Crystal; Symmetry; Method; Remark; Relative energy vs. the Aea2 polymorph [meV atom⁻¹]
tetragonal SO2; P4_2/mnm; SevenNet-0 (machine-learned potential); doubtful: it includes the strain energy of another functional's geometry; 1051